| Compound | Symmetry | Method | Result |
|---|---|---|---|
| CoPtSn4 | R-3m, No. 166 | DFT (r2SCAN) | 5p orbital population per Sn atom (occupied states) 2.6; normalized first moment of the occupied Sn 5p projected density of states about EF -3.92 eV |
| La2InN | Cmcm | DFT (r2SCAN) | volume-specific absorption cross-section σ_abs/V of a small sphere in H₂O (400–700 nm) 21 μm²/μm³; volume-specific absorption cross-section σ_abs/V of a small sphere in H₂O (700–1350 nm) 5.5 μm²/μm³ |
| SrLaNi4Si2 | P-6m2, No. 187 | DFT (r2SCAN) | calculated VBM–CBM gap 0.0 eV |
| CaPtSb | Pnma, No. 62 | DFT (r2SCAN) | first-neighbor distance r(Pt–Sb) 2.69 Å; first-neighbor distance r(Ca–Pt) 3.12 Å |